Computed values

Compound; Symmetry; Functional; Plasma frequency [eV]; Rms Fermi velocity [×10⁵ m/s]; Resistivity times mean free path [×10⁻¹⁶ Ω m²]; Lowest plasma frequency [eV]; Highest plasma frequency [eV]; Resistivity times mean free path along best axis [×10⁻¹⁶ Ω m²]
FeAgGa; P4/nmm; r2SCAN; 6.02; 8.52; 12.5; 5.53; 6.25; 11.3